We ran HSE06 ΔSCF on r2SCAN+rVV10 geometries on a B atom (bonded to 3 F, and to O of the surface) of intact adsorbed BF3 on bare α-Al2O3(0001) (coverage 0.73 per nm²) (remark: its lab check passed, but had no case like this; partly dissociated, with a bond stretched by over 18%) and found that its EB(B 1s) (adsorbate-free surface E_vac = 0, calibrated to one experimental line) is 199.59 eV.